Calculated properties

We ran ωB97M-V/SMD//B3LYP-D4 on the SiF3-OSi(OH)3 cluster model of SiO2 at the third transition state of silicon–oxygen bond scission by OH⁻ in water (4 further explicit waters, etchant at 1 mol/L, associative path; at this point: Si-O forms) and found that its Wiberg bond order between the central Si and the leaving O is 0.62, its IAO partial charge of the central Si is 1.99 e, its q_IAO(leaving O) is -1.04 e and its Si-O Wiberg bond order (forming bond) is 0.05.

We ran ωB97M-V/SMD//B3LYP-D4 on the third transition state in the aqueous cleavage of the Si-O bond of Si(OH)2F-OSi(OH)3 (a cluster model of SiO2) by HF (1 further explicit water, etchant at 1 mol/L, associative path; at this point: 2 H transfers) and found that its Wiberg bond order between the central Si and the leaving O is 0.47, its IAO partial charge of the central Si is 1.97 e and its q_IAO(leaving O) is -0.96 e.